{"formula": "gas-phase reaction AsF → As + F", "xc": "a collision-limit estimate on ωB97M-V//PBE0-D3(BJ)", "remark": "not checked against measurements", "log10 of the upper limit to the high-pressure-limit rate constant (s⁻¹) at 200 °C": -30.3, "log10 of the upper limit to the high-pressure-limit rate constant (s⁻¹) at 300 °C": -22.4, "log10 of the upper limit to the high-pressure-limit rate constant (s⁻¹) at 400 °C": -16.9}
{"formula": "gas-phase reaction GaCl2(NMe2) → GaCl(NMe2) + Cl", "xc": "a collision-limit estimate on CCSD(T)//PBE0-D3(BJ)", "remark": "not checked against measurements", "log10 of the upper limit to the high-pressure-limit rate constant (s⁻¹) at 200 °C": -29.4, "log10 of the upper limit to the high-pressure-limit rate constant (s⁻¹) at 300 °C": -21.3, "log10 of the upper limit to the high-pressure-limit rate constant (s⁻¹) at 400 °C": -15.6}
{"formula": "the gas-phase reaction In(CF3)3 → In(CF3)2 + CF3", "xc": "a collision-limit estimate on CCSD(T)//PBE0-D3(BJ)", "remark": "not checked against measurements", "log10 of the upper limit to the high-pressure-limit rate constant (s⁻¹) at 200 °C": -7.7, "log10 of the upper limit to the high-pressure-limit rate constant (s⁻¹) at 300 °C": -3.1, "log10 of the upper limit to the high-pressure-limit rate constant (s⁻¹) at 400 °C": 0.1}
{"formula": "gas-phase reaction AsMe2I → AsMe2 + I", "xc": "a collision-limit estimate on PBE0-D3(BJ)", "remark": "not checked against measurements", "log10 of the upper limit to the high-pressure-limit rate constant (s⁻¹) at 200 °C": -8.3, "log10 of the upper limit to the high-pressure-limit rate constant (s⁻¹) at 300 °C": -4.0, "log10 of the upper limit to the high-pressure-limit rate constant (s⁻¹) at 400 °C": -1.0}
{"formula": "gas-phase reaction NiCl2(NCMe) → NiCl2 + MeCN", "case": "NCMe: acetonitrile", "xc": "a collision-limit estimate on CCSD(T)//PBE0-D3(BJ)", "remark": "not checked against measurements; the program warned about an electronic state", "log10 of the upper limit to the high-pressure-limit rate constant (s⁻¹) at 200 °C": 3.5, "log10 of the upper limit to the high-pressure-limit rate constant (s⁻¹) at 300 °C": 5.6, "log10 of the upper limit to the high-pressure-limit rate constant (s⁻¹) at 400 °C": 7.0}
{"formula": "gas-phase reaction GaPh3 → GaPh2 + Ph", "xc": "a collision-limit estimate on PBE0-D3(BJ)", "remark": "not checked against measurements", "log10 of the upper limit to the high-pressure-limit rate constant (s⁻¹) at 200 °C": -18.8, "log10 of the upper limit to the high-pressure-limit rate constant (s⁻¹) at 300 °C": -11.9, "log10 of the upper limit to the high-pressure-limit rate constant (s⁻¹) at 400 °C": -7.0}
{"formula": "gas-phase reaction TaF4(SMe) → TaF4 + SMe", "xc": "a collision-limit estimate on CCSD(T)//PBE0-D3(BJ)", "remark": "not checked against measurements", "log10 of the upper limit to the high-pressure-limit rate constant (s⁻¹) at 200 °C": -16.3, "log10 of the upper limit to the high-pressure-limit rate constant (s⁻¹) at 300 °C": -10.2, "log10 of the upper limit to the high-pressure-limit rate constant (s⁻¹) at 400 °C": -5.9}
{"formula": "gas-phase reaction TiCpF3 → TiCpF2 + F", "xc": "a collision-limit estimate on ωB97M-V//PBE0-D3(BJ)", "remark": "not checked against measurements", "log10 of the upper limit to the high-pressure-limit rate constant (s⁻¹) at 200 °C": -36.6, "log10 of the upper limit to the high-pressure-limit rate constant (s⁻¹) at 300 °C": -27.0, "log10 of the upper limit to the high-pressure-limit rate constant (s⁻¹) at 400 °C": -20.3}